First-principles data

Formula & Space group & Case & Theory & Remark & Result & measured \\
\hline
monoclinic Na3Cu5O4 & Cm, #8 & - & DFT-PBEsol & - & average volume per atom 13.6 Å^3/atom & - \\
alpha-Cr & - & - & DFT-PBE & doubtful & lattice constant a 2.848 angstrom; theoretical density 7.478 g/cc; mean nearest-neighbour (NN) spacing 2.466 angstrom & a = 2.884 Å (bcc, 298 K), density = 7.2 g/cm³ (at STP) \\
trigonal MnFe2Ni9 & P-3m1, #164 & (0001) biaxial strain, ε = +0.75% & MEAM (force field) & - & strain energy 1.323 meV atom⁻¹; mean in-plane normal stress in the tension-positive convention 2.469 GPa & - \\
orthorhombic CoFe & Imma, #74 & - & r2SCAN+rVV10 & doubtful: it includes the strain energy of another functional's geometry & energy relative to the ordered R-3m structure -3.661 meV atom⁻¹ & - \\